Pt<sub>2</sub>CuGa [Fmmm]; PBEsol; density of states within about 0.4 eV of the Fermi level 0.254 states/eV per atom
NbIr2 [I41/amd]; LDA; density of states within about 0.4 eV of the Fermi level 1.182 states/eV per atom